DFT results

formula; symmetry; theory; result
V3CoGaN; No. 198; r2SCAN meta-GGA; bulk modulus 229 GPa
ZrNSe; No. 11; r2SCAN+rVV10; "shear modulus 27 GPa; Young's modulus 67 GPa"
Sc2SbTe3; No. 8; r2SCAN+rVV10; "density 5.49 g/cm³; energy above competing phases 25 meV/atom; cohesive energy 4.30 eV/atom; states at Fermi level 0.07 per eV per atom"
V4SiAs4; No. 59; r2SCAN+rVV10; "largest atomic moment 1.00 μB; magnetisation 0.00 T; size of the spin polarisation at Fermi level 0.00 %; lead of parallel spins over the best other order -15 meV per magnetic atom"